Simulation summary

Calculations on rhombohedral Zn$_9$Hf$_2$La (space group #166) with r2SCAN yield an average partial charge on lanthanum by Bader partitioning of 1.33 e, an average partial charge on hafnium by Bader partitioning of 1.18 e and an average partial charge on zinc by Bader partitioning of -0.41 e.
Calculations on Li2Co(SO4)2 (space group P21/c) with r2SCAN+U yield an average partial charge on lithium by Bader partitioning of 0.91 e, an average partial charge on cobalt by Bader partitioning of 1.53 e, an average partial charge on sulfur by Bader partitioning of 4.11 e and an average partial charge on oxygen by Bader partitioning of -1.45 e.
With r2SCAN+rVV10, we obtain for monoclinic SrTeS2 (space group #15) an average partial charge on strontium by Bader partitioning of 1.55 e, an average partial charge on tellurium by Bader partitioning of 0.47 e and an average partial charge on sulfur by Bader partitioning of -1.01 e.
Calculations on tetragonal Au$_2$KO$_4$ (space group #88) with r2SCAN yield an average partial charge on potassium by Bader partitioning of 0.88 e, an average partial charge on gold by Bader partitioning of 1.26 e and an average partial charge on oxygen by Bader partitioning of -0.85 e.
With r2SCAN+rVV10, we obtain for orthorhombic ordered Cs$_{0.5}$K$_{1.5}$Se (space group #26) an average partial charge on cesium by Bader partitioning of 0.72 e, an average partial charge on potassium by Bader partitioning of 0.77 e and an average partial charge on selenium by Bader partitioning of -1.52 e.
With r2SCAN+rVV10, we obtain for orthorhombic CH$_6$Cl$_5$Hg$_2$N$_3$ (space group #20) an average partial charge on mercury by Bader partitioning of 0.88 e, an average partial charge on carbon by Bader partitioning of 1.87 e, an average partial charge on nitrogen by Bader partitioning of -1.30 e, an average partial charge on hydrogen by Bader partitioning of 0.48 e and an average partial charge on chlorine by Bader partitioning of -0.52 e.
Calculations on triclinic C$_9$H$_7$I$_2$Mo (space group #2) with r2SCAN+rVV10 yield an average partial charge on molybdenum by Bader partitioning of 1.10 e, an average partial charge on carbon by Bader partitioning of -0.09 e, an average partial charge on hydrogen by Bader partitioning of 0.07 e and an average partial charge on iodine by Bader partitioning of -0.39 e.
Calculations on monoclinic NiCaNa$_2$F$_6$ (space group #14) with r2SCAN+U yield an average partial charge on sodium by Bader partitioning of 0.91 e, an average partial charge on calcium by Bader partitioning of 1.66 e, an average partial charge on nickel by Bader partitioning of 1.49 e and an average partial charge on fluorine by Bader partitioning of -0.83 e.
Calculations on monoclinic In$_2$Ag$_3$Ca (space group #12) with r2SCAN yield an average partial charge on calcium by Bader partitioning of 1.41 e, an average partial charge on silver by Bader partitioning of -0.46 e and an average partial charge on indium by Bader partitioning of -0.01 e.
Calculations on monoclinic Sn$_2$CeRbCl$_8$ (space group #12) with r2SCAN+U yield an average partial charge on rubidium by Bader partitioning of 0.88 e, an average partial charge on cerium by Bader partitioning of 2.12 e, an average partial charge on tin by Bader partitioning of 1.35 e and an average partial charge on chlorine by Bader partitioning of -0.71 e.
Calculations on orthorhombic CdK$_2$SiO$_4$ (space group #29) with r2SCAN yield an average partial charge on potassium by Bader partitioning of 0.85 e, an average partial charge on cadmium by Bader partitioning of 1.26 e, an average partial charge on silicon by Bader partitioning of 3.29 e and an average partial charge on oxygen by Bader partitioning of -1.56 e.
Calculations on orthorhombic Bi$_2$RuSc$_8$ (space group #71) with r2SCAN yield an average partial charge on scandium by Bader partitioning of 1.04 e, an average partial charge on ruthenium by Bader partitioning of -3.87 e and an average partial charge on bismuth by Bader partitioning of -2.24 e.
Calculations on trigonal PmSrKCl$_6$ (space group #163) with r2SCAN+rVV10 yield an average partial charge on potassium by Bader partitioning of 0.88 e, an average partial charge on strontium by Bader partitioning of 1.63 e, an average partial charge on promethium by Bader partitioning of 2.15 e and an average partial charge on chlorine by Bader partitioning of -0.78 e.
Calculations on cubic Rh$_2$VMg (space group #225) with r2SCAN yield an average partial charge on magnesium by Bader partitioning of 1.59 e, an average partial charge on vanadium by Bader partitioning of 1.14 e and an average partial charge on rhodium by Bader partitioning of -1.37 e.
Calculations on tetragonal AlCu$_4$Zr$_5$ (space group #123) with r2SCAN yield an average partial charge on zirconium by Bader partitioning of 1.16 e, an average partial charge on copper by Bader partitioning of -1.22 e and an average partial charge on aluminum by Bader partitioning of -0.92 e.
With r2SCAN, we obtain for hexagonal CoZr$_5$Sb$_3$ (space group #193) an average partial charge on zirconium by Bader partitioning of 1.19 e, an average partial charge on cobalt by Bader partitioning of -1.33 e and an average partial charge on antimony by Bader partitioning of -1.55 e.
With r2SCAN, we obtain for Sc2PdAl (space group Fm-3m) an average partial charge on scandium by Bader partitioning of 1.50 e, an average partial charge on palladium by Bader partitioning of -1.88 e and an average partial charge on aluminum by Bader partitioning of -1.12 e.
With r2SCAN, we obtain for tetragonal InPd$_4$La$_2$Sb$_3$ (space group #115) an average partial charge on lanthanum by Bader partitioning of 1.61 e, an average partial charge on palladium by Bader partitioning of -0.75 e, an average partial charge on indium by Bader partitioning of 0.33 e and an average partial charge on antimony by Bader partitioning of -0.17 e.
Calculations on monoclinic V$_2$O$_{11}$Se$_3$ (space group #14) with r2SCAN yield an average partial charge on vanadium by Bader partitioning of 2.32 e, an average partial charge on selenium by Bader partitioning of 2.16 e and an average partial charge on oxygen by Bader partitioning of -1.01 e.
Calculations on orthorhombic Ti$_3$ScN$_4$ (space group #65) with r2SCAN yield an average partial charge on scandium by Bader partitioning of 1.78 e, an average partial charge on titanium by Bader partitioning of 1.86 e and an average partial charge on nitrogen by Bader partitioning of -1.84 e.
With r2SCAN, we obtain for monoclinic Cu$_3$SrSb$_2$ (space group #12) an average partial charge on strontium by Bader partitioning of 1.40 e, an average partial charge on copper by Bader partitioning of -0.01 e and an average partial charge on antimony by Bader partitioning of -0.69 e.
Calculations on orthorhombic Bi$_2$RhMg$_6$ (space group #71) with r2SCAN+rVV10 yield an average partial charge on magnesium by Bader partitioning of 1.46 e, an average partial charge on rhodium by Bader partitioning of -4.21 e and an average partial charge on bismuth by Bader partitioning of -2.27 e.
With r2SCAN+rVV10, we obtain for Na3PaI6Br2 (space group C2/m) an average partial charge on sodium by Bader partitioning of 0.87 e, an average partial charge on protactinium by Bader partitioning of 2.16 e, an average partial charge on iodine by Bader partitioning of -0.51 e and an average partial charge on bromine by Bader partitioning of -0.85 e.
Calculations on monoclinic NH$_4$NaPO$_3$F·H$_2$O (space group #7) with r2SCAN+rVV10 yield an average partial charge on sodium by Bader partitioning of 0.90 e, an average partial charge on phosphorus by Bader partitioning of 3.86 e, an average partial charge on oxygen by Bader partitioning of -1.49 e, an average partial charge on nitrogen by Bader partitioning of -1.21 e, an average partial charge on hydrogen by Bader partitioning of 0.54 e and an average partial charge on fluorine by Bader partitioning of -0.86 e.
Calculations on triclinic ThV$_2$O$_7$·2H$_2$O (space group #2) with r2SCAN yield an average partial charge on thorium by Bader partitioning of 2.94 e, an average partial charge on vanadium by Bader partitioning of 2.28 e, an average partial charge on oxygen by Bader partitioning of -1.12 e and an average partial charge on hydrogen by Bader partitioning of 0.64 e.
With r2SCAN+rVV10, we obtain for monoclinic ScCuCsTe$_3$ (space group #11) an average partial charge on cesium by Bader partitioning of 0.77 e, an average partial charge on copper by Bader partitioning of 0.21 e, an average partial charge on scandium by Bader partitioning of 1.67 e and an average partial charge on tellurium by Bader partitioning of -0.89 e.
Calculations on orthorhombic C$_4$H$_6$MnO$_6$ (space group #19) with r2SCAN+U+rVV10 yield an average partial charge on manganese by Bader partitioning of 1.61 e, an average partial charge on hydrogen by Bader partitioning of 0.36 e, an average partial charge on carbon by Bader partitioning of 0.98 e and an average partial charge on oxygen by Bader partitioning of -1.28 e.
With r2SCAN, we obtain for orthorhombic Ga$_8$Cu$_3$Ca$_3$ (space group #71) an average partial charge on calcium by Bader partitioning of 1.34 e, an average partial charge on copper by Bader partitioning of -0.33 e and an average partial charge on gallium by Bader partitioning of -0.38 e.
Calculations on SrCa2Ni2 (space group C2/c) with r2SCAN yield an average partial charge on strontium by Bader partitioning of 1.22 e, an average partial charge on calcium by Bader partitioning of 0.96 e and an average partial charge on nickel by Bader partitioning of -1.57 e.
Calculations on orthorhombic IrRuNi (space group #40) with r2SCAN yield an average partial charge on nickel by Bader partitioning of 0.15 e, an average partial charge on ruthenium by Bader partitioning of 0.18 e and an average partial charge on iridium by Bader partitioning of -0.33 e.
Calculations on rhombohedral Ag$_7$Cu (space group #166) with r2SCAN yield an average partial charge on copper by Bader partitioning of 0.10 e and an average partial charge on silver by Bader partitioning of -0.01 e.
With r2SCAN, we obtain for tetragonal Rh$_2$Ca$_5$Sb (space group #140) an average partial charge on calcium by Bader partitioning of 1.27 e, an average partial charge on rhodium by Bader partitioning of -2.06 e and an average partial charge on antimony by Bader partitioning of -2.22 e.